Simulation summary

Task: estimate the vdW-DF2 result for the InCd2CuS4 (100) surface in I-42m, tetragonal (14.1 Å film).
Answer: electron affinity 4.63 eV

Task: estimate the PBEsol result for the Gd2S3-type scandia (100) surface (8.4 Å film).
Answer: electron affinity 3.74 eV